* NbRhIrGa in I-4m2: r²SCAN total DOS at the Fermi energy calculated with SOC 0.25 per eV per atom